First-principles data

At the DFT (LDA) level, Li2GeN2 (space group I4/mmm) shows a formation energy of -0.3 eV per atom.